According to RPBE, Hf diffusion along the Σ5 (210)[001] symmetric tilt grain boundary in fcc Ir (remark: the same calculation in r2SCAN missed its lab check; may depend on the cell's width) has an activation energy in the easiest direction minus the bulk's of -1.10 eV and an activation energy in the easiest direction minus the bulk's, plus the segregation energy of -1.91 eV.
At the r2SCAN level, Al diffusion along the Σ7 (21-30)[0001] symmetric tilt grain boundary in hcp Ru (remark: this method missed its lab check; may depend on the cell's width) shows an activation energy in the easiest direction minus the bulk's of -2.27 eV and an activation energy in the easiest direction minus the bulk's, plus the segregation energy of -3.02 eV.